First-principles data

r2SCAN gives a Ga atom (with a share of the trapped electrons; neighbours O at 1.82, 1.99, 2.01 and 2.09 Å; nearest metal Ga at 2.40 Å; 2.59 Å from the defect) at interstitial H (charge -1; as a hydroxyl; nearest metals Ga at 2.6 Å, In at 2.6 Å, In at 2.6 Å, Ga at 3.1 Å and In at 3.2 Å) in a-InGaO (In:Ga = 1:1) (remark: such values missed their lab check; a learned potential made the glass; it may ionize in a larger cell; metals trap two of the electrons, and in HSE06 such forms are almost never as stable as charge +1; includes a lasting rearrangement of the glass) a ⁷¹Ga quadrupole coupling C_Q (eQV_zz/h) of -22.8 MHz and a quadrupole asymmetry parameter η of 0.34.
r2SCAN predicts that an O atom (bonded to 2 In and 2 Ga; to 1 In and 2 Ga without the defect; 2.95 Å from the defect) at an O vacancy holding one H (charge -1; as H on metal; the missing O was bonded to 3 In; nearest metals In at 1.8 Å, In at 2.3 Å, In at 2.5 Å, Zn at 2.9 Å and Ga at 3.0 Å) in a-InGaZnO (In:Ga:Zn = 2:3:1) (remark: not checked against measurements; a learned potential made the glass; metals trap two of the electrons, and in HSE06 such forms are almost never as stable as charge +1; without the cell's charged background, about 0.2 eV higher per unit of positive charge; with the core hole its sign may differ) has an O 1s BE shift (initial state only) vs. mean O BE of the defect-free film of -0.18 eV and an O 1s binding energy shift in the initial-state approximation, relative to the same atom without the defect of 0.26 eV.
DD-r²SCAN gives a pair made of substitutional calcium on the gallium site and a vacant oxygen site (Ca(Ga)–Va(O)) in β-Ga2O3 (on the O site with 3 Ga neighbours at a mean 1.91 Å and the Ga site with 6 O neighbours at a mean 2.00 Å, net spin 1 μB at charge +2 and 0 μB at charge +1, in a metastable form at charge +2) (remark: such values missed their lab check) a PL band width W(0 K) for electron capture by the +2 state of 0.57 eV.
HSE06-D3(BJ)//r²SCAN+rVV10 predicts that the etch step (*Ge)2(*GeH)GeF + F2(g) → (*Ge)2GeF2 + *GeHF (F2 breaking the Ge-Ge dimer bond) on Ge(100)-(2×1):H with one H per dimer atom (1.28 nm² cell) (remark: not checked against measurements) has a reaction energy from separated reactants to product of -6.44 eV.
rev-vdW-DF2 gives the band of the Mo-O stretch of O bonded to Mo (one mode per cell) at the reacting site after the step O-MoOCl3* + H2S → O-MoOCl2(SH)* + HCl (earlier: MoOCl4 binds at O-H and loses Cl as HCl) on hydroxylated α-cristobalite SiO2(101) (single silanols, 4.9 OH/nm²) (1.6 nm² cell) (remark: such values missed their lab check in r2SCAN+rVV10; the product may have lower forms) a harmonic wavenumber of 1006 cm-1.
rev-vdW-DF2 gives the reaction SiHCl3* → SiHCl2* + Cl* on Si-terminated NbSi2(10-12) precovered with 6.5 Br per nm² (1.53 nm² cell) (remark: this method missed its lab check on clean surfaces' barriers; the surface itself rearranges; the layer rearranges into a higher form than its reference, and a lower one may exist) an activation barrier relative to the adsorbed reactant of 2.79 eV, a transition-state energy relative to the separately adsorbed products of 2.10 eV and a transition-state energy referenced to the vapor-phase reactant of 2.46 eV.
HSE06 predicts that interstitial H near the interface of SiO2 on relaxed Si0.25Ge0.75(001) (5.7 Å into the amorphous SiO2 from interface 2, bonded to 1 O at charge +1, bonded to 1 Si at charge -1) (remark: one site in one model; one charge is only metastable; its depth differs with its charge; this method missed its lab check) has an energy of the 0/-1 transition level relative to the valence-band edge of Si0.25Ge0.75 of -0.48 eV, a trap depth below the Si0.25Ge0.75 conduction band edge, 0/-1 transition of 1.31 eV, a (0/-1) charge transition level above the a-SiO2 VBM of 3.91 eV and an energy from the 0/-1 transition level up to the amorphous SiO2 CBM of 3.56 eV.
DD-PBE0 on HSE06 geometries gives Li on Al's site next to O on N's site in wurtzite AlN (space group P63mc) (charge +1, spin 1, about Cs symmetry, nucleus: Al with 4 N at 1.87 to 1.89 Å, 1.89 Å from the atom with the most spin, mean of 2 alike, the lower in isotropic coupling's size of 2 such) a ²⁷Al CQ of 3.80 MHz and a net unpaired spin inside the atomic Voronoi polyhedron of -0.001 electrons.
HSE06 on r²SCAN geometries gives an O atom (bonded to 3 In; 2.77 Å from the defect) at two interstitial H from a split H2 (charge 0; as one H on metal and a hydroxyl; the metals nearest to either H are In at 1.9 Å, In at 2.0 Å, In at 2.5 Å, In at 2.6 Å and In at 2.7 Å) in a-InGaZnO (In:Ga:Zn = 10:1:1) (remark: such values missed their lab check; a learned potential made the glass) an oxygen-17 quadrupolar coupling C_Q of 5.28 MHz.
LAK on r²SCAN geometries predicts that an O atom (bonded to 2 Ga and 1 Zn; 2.92 Å from the defect) at an O vacancy holding one H (charge -1; as H on metal; the missing O was bonded to 2 Ga and 1 Zn; nearest metals Ga at 1.2 Å, Ga at 1.7 Å, Zn at 2.7 Å, Ga at 3.5 Å and Zn at 3.6 Å) in a-GaZnO (Ga:Zn = 1:1) (remark: such values missed their lab check; a learned potential made the glass; metals trap two of the electrons) has an oxygen-17 quadrupolar coupling C_Q of 4.28 MHz.
DD-PBE0 on HSE06 geometries gives Pd on Sn's site in rutile SnO2 (space group P42/mnm) (charge -1, spin 1/2, about C2h symmetry, nucleus: Sn with 6 O at 1.99 to 2.08 Å, 3.72 Å from the atom with the most spin, mean of 2 alike) (remark: rough, as it's sensitive to the k-mesh; the isotropic part lacks core polarization) an isotropic ¹¹⁹Sn hyperfine coupling constant A_iso of -56.0 MHz and a ¹¹⁹Sn dipolar hyperfine coupling T (A∥ = a_iso + 2T) of -5.41 MHz.
r²SCAN+rVV10//rev-vdW-DF2 predicts that the reaction Si(CH3)2(OC(CH3)(CHC(CH3)(O)))* → Si(CH3)(OC(CH3)(CHC(CH3)(O)))* + CH3* on Cu(111) (remark: the same calculation in rev-vdW-DF2 missed its lab check) has an activation barrier relative to the adsorbed reactant of 1.17 eV.
binary-encounter-Bethe (BEB) theory on G0W0 levels//ωB97X-D3(BJ) gives gaseous InClBr2 (name: dibromochloroindium) (remark: not checked against measurements) a total electron-impact ionization cross section Q_ion(100 eV) of 14.6 Å², a total electron-impact ionization cross section Q_ion(200 eV) of 11.4 Å², a total electron-impact ionization cross section Q_ion(500 eV) of 6.65 Å² and a total electron-impact ionization cross section Q_ion(1000 eV) of 4.04 Å².
RPBE on r²SCAN geometries gives migration of the zinc interstitial in hexagonal TaB2 (space group No. 191) (remark: not checked against measurements) a migration barrier in all three dimensions of 3.89 eV, a formation energy of the highest transition state for Zn migration, referenced to bulk Zn of 11.19 eV, an energy of the true interstitial relative to the lowest-energy configuration, in which it occupies a host site of 3.62 eV and a migration barrier for purely interstitial diffusion, without occupying a host lattice site of 0.27 eV.
PBEsol gives Sc-P co-doped m-HfO2 (P21/c), 3.12 cat% Sc and 3.12 cat% P (stress-free, one quasi-random Hf30ScPO64 cell) a mean static k value at fixed strain of 17.8, a minimum principal value of the static relative permittivity tensor at fixed strain of 15.3, an intermediate principal static dielectric constant at constant strain of 18.2 and a largest principal static dielectric constant at fixed strain of 19.9.
HISS predicts that a pair made of substitutional aluminum on the silicon site and a vacant carbon site (Al(Si)–Va(C)) in 4H-SiC (on the hexagonal site of Si and the quasi-cubic site of C, net spin 0 μB at charge -1 and 1 μB at charge -2, in a metastable form at charge -1) (remark: the spin is unsure; a lower electronic state was found; such values missed their lab check) has an emission FWHM at 0 K for hole capture in charge state -2 of 0.39 eV.
ωB97M-V//ωB97X-D3(BJ) gives the gas-phase dissociation TeMe(OSiMe3)⁺ → Te(OSiMe3)⁺ + CH3 (remark: not checked against measurements) a dissociation energy (T = 0 K) of 2.65 eV.
B3LYP-D4/C-PCM predicts that the aqueous oxidation of the Si-Ge bond of Si(GeH3)(OH)F-GeH3 (a cluster model of SiGe) by H2O2 (3 further explicit waters, etchant at 1 mol/L, multistep oxidation) (remark: this method missed its lab check; ωB97M-V's barriers for Ge and SiGe are far above those from measured etch rates) has a free energy difference at 25 °C between the two points that fix the ωB97M-V barrier (upper minus lower) of 67.7 kJ/mol.
ωB97M-V/SMD//B3LYP-D4 predicts that the second intermediate in the aqueous cleavage of the Si-C bond of SiF3-CH2NH2 (a cluster model of a low-k film, as made or after a plasma) by HF2⁻ (3 further explicit waters, etchant at 1 mol/L, associative path; at this point: adduct) has a Wiberg bond order between the central Si and the leaving C of 0.64, a charge of the central Si in Knizia's intrinsic atomic orbital scheme of 1.91 e and an IAO atomic charge on the departing C atom of -0.58 e.
HSE06 predicts that a pair made of substitutional nitrogen on the oxygen site and interstitial fluorine (N(O)–F(i)) in monoclinic ZrO2 (charge -1, spin 1/2, on the O site with 3 Zr at a mean 2.09 Å, about C1 symmetry, nucleus: Zr with 6 O at 2.07 to 2.35 Å, 1 N at 2.13 Å and 1 F at 2.54 Å, 2.13 Å from the atom with the most spin) (remark: this charge is never the stable one; the isotropic part is numerically unsure by about 3 MHz; the isotropic part lacks core polarization) has a ⁹¹Zr principal hyperfine coupling constant of smallest magnitude of -0.82 MHz, a zirconium-91 principal hyperfine coupling (intermediate in magnitude) of -1.85 MHz and a ⁹¹Zr principal hyperfine coupling constant of largest magnitude of -7.44 MHz.
rev-vdW-DF2 gives an ordered monolayer of the thiol C6H6S (R-SH → RS* + H*, R = phenyl, H* on a surface anion) on bare (110) surface of RuO2 (3.4 molecules per nm², 2 per cell) (remark: not checked against measurements; r2SCAN+rVV10's magnetism here may be an artefact; without spin, though the layer may be magnetic) a monolayer formation energy per molecule from the uncoated substrate and the vapor (negative values favorable) of -2.25 eV and an area-normalized reaction energy with respect to the uncoated substrate and the vapor (negative values favorable) of -7.6 eV/nm².
r²SCAN+rVV10 predicts that a C atom (bonded to 2 H and C, and to Si of the surface) of intact adsorbed C2H4 on bare β-Si3N4 (0001) surface (coverage 0.67 per nm²) (remark: the surface is metastable, as it has a lower form) has a minimum C–H bond length of 1.09 Å, a length of the longest carbon–hydrogen bond of 1.10 Å, a carbon–carbon bond length of 1.53 Å, a bond length between adsorbate C and surface Si of 1.89 Å and a z coordinate relative to the highest non-hydrogen atom of the slab without adsorbate of 1.3 Å.
RPBE ΔSCF on r²SCAN+rVV10 geometries predicts that a C atom (bonded to 3 H and C; C-C 1.51 Å) of intact adsorbed acetylacetone (enol) on bare Pt(111) (coverage 0.94 per nm²) (remark: not checked against measurements) has a core-level C 1s binding-energy shift (relative to C bonded to 3 H and C in gaseous Hacac, 1.50 Å from its heavy neighbour, after adding the adsorbate-free surface's work function) of -1.15 eV.
r²SCAN on r²SCAN+rVV10 geometries predicts that an unsupported 6-cation-layer (001) slab cleaved from ferroelectric o-ZrO2 (Pca21) (polar axis c, 1×2 cell, with 2 × (OH⁻ added on the positive face and H⁺ added on the negative face), doped with 2 La for Zr and 1 O vacancy per 53 Å² cell, dopants in the outermost cation layer at the polarization's positive face) (remark: not checked against measurements; sensitive to the arrangement of H) has a change in vacuum-level offset upon doping (positive-polarization face minus negative-polarization face) of -0.32 eV.
r2SCAN predicts that an O atom (bonded to 3 Ga; 3.30 Å from the defect) at an O vacancy (charge +2; the missing O was bonded to 3 Ga; nearest metals Ga at 1.8 Å, Ga at 2.0 Å, Ga at 2.4 Å, Ga at 3.2 Å and Ga at 3.2 Å) in a-GaZnO (Ga:Zn = 5:1) (remark: not checked against measurements; a learned potential made the glass; without the cell's charged background, about 0.2 eV higher per unit of positive charge; with the core hole its sign may differ) has an O 1s BE shift (initial state only) vs. mean O BE of the defect-free film of 0.73 eV and an O 1s binding energy shift in the initial-state approximation, relative to the same atom without the defect of -0.08 eV.
r²SCAN+rVV10 predicts that an unsupported 8-cation-layer (011) slab cleaved from ferroelectric o-HfO2 (Pca21) (polar axis c, with 3 × (O replaced by NH) on each face per 37 Å² cell) (remark: not checked against measurements; it may have no barrier to the lower form; only metastable) has a deviation of the cation interplanar spacing d_5,6 from its bulk value (planes indexed from the surface with positive polarization charge) of -0.5 % and a deviation of the cation interplanar spacing d_6,7 from its bulk value (planes indexed from the surface with positive polarization charge) of 5.8 %.
r²SCAN+rVV10 predicts that a gain peak (mostly the antisymmetric C-H stretch of CH2 bonded to two C) in the infrared difference spectrum (after less before, reacting groups only, field normal to the surface, 20 cm-1 line width) of the step O-H* + Si(nPr)Cl3 → O-Si(nPr)Cl2* + HCl on hydroxyl-covered (0001) face of alpha-Al2O3 with 15.3 bridged OH groups/nm² (1.4 nm² cell) (remark: not checked against measurements; the product may have lower forms) has an IR band strength gained per cell, quoted for a single line with the same peak height of 14 km/mol.
ωB97M-V/SMD//B3LYP-D4 predicts that the H3O⁺-promoted hydrolysis of the Si–N bond of the Si3N4 model cluster Si(OH)3-NHSiH3 in water (2 further explicit waters, etchant at 1 mol/L, associative path) (remark: this method missed its lab check) has an electronic complexation energy (reactant complex minus separated reactants) of -49.3 kJ/mol, a ΔE_elec of TS1 (Si-O formation) vs. separated reactants of -38.9 kJ/mol, a ΔE_elec of the intermediate (adduct) vs. separated reactants of -58.9 kJ/mol, an electronic energy ΔEel of the second TS (H transfer with rupture of the Si–N bond) referenced to the infinitely separated reactants of -28.6 kJ/mol and a product complex (PC) electronic energy relative to infinitely separated reactants of -107.1 kJ/mol.
PBEsol on HSE06 geometries gives interstitial H (charge -1; 0.4 Å into the amorphous SiO2 from the interface; nearest its centre are H at 0.0 Å, Zr at 1.8 Å and O at 2.6 Å) in a stack of a-ZrO2-coated a-SiO2 (remark: atoms' shifts narrowly missed their lab check; one small model of the interface; includes a wider rearrangement of the stack) an initial-state Si 2p binding energy shift due to the defect, for a single atom 3.0 Å from the defect centre of -0.29 eV, a defect-induced O 1s XPS binding energy shift in the initial-state approximation for the one atom of the lower-valued of 2 types located 3.0 Å from the center of the defect of -0.28 eV, a change in O 1s binding energy on introducing the defect (initial-state model, single atom, higher in value of 2 kinds of site 3.0 Å from the defect centre) of -0.10 eV, an initial-state Si 2p binding energy shift due to the defect, for a single atom 3.2 Å from the defect centre of -0.38 eV, a defect-induced ΔEB(O 1s) (initial state, averaged over 2 atoms 3.2 Å from the defect center) of -0.21 eV and an initial-state Si 2p binding energy shift due to the defect, for a single atom 3.4 Å from the defect centre of 0.16 eV.
PBEsol ΔSCF on r²SCAN+rVV10 geometries predicts that a surface Zn atom (bonded to 4 O; 1.3 Å below the adsorbate-free surface's top heavy atom) beside the adsorbed product of the step O-H* + GaCl3 → O-GaCl2* + HCl on hydroxylated wurtzite ZnO(0001) (5.6 bridging OH/nm²) (coverage 0.92 per nm²) (remark: its lab check passed, but had no case like this; the slab has an unscreened polarization field; the slab's own field lowers the top's lines by roughly 0.2 eV against the substrate's; its calibration, in a metal, may not carry over; the product may have lower forms) has an EB(Zn 2p3/2) (adsorbate-free surface E_vac = 0, calibrated to one experimental line) of 1024.68 eV.
PBEsol ΔSCF on r²SCAN+rVV10 geometries predicts that a Si atom (in SiH3; bonded to 3 H, and to O of the surface) of the adsorbed product of the step SiH3(NiPr2) → SiH3* + NiPr2* on clean rutile TiO2(110) (coverage 0.87 per nm²) (remark: not checked against measurements; the product may have lower forms) has a Si 2p3/2 binding energy shift relative to Si bonded to 3 H and N in gas-phase SiH3(NiPr2) of 0.56 eV.
optB88-vdW//rev-vdW-DF2 predicts that *H2O → *OH + *H on CO*-precovered Mo(110), 12.5 CO* nm⁻² (1.12 nm² cell) (remark: not checked against measurements) has a surface reaction energy ΔE, each adsorbate in its own cell of -0.87 eV.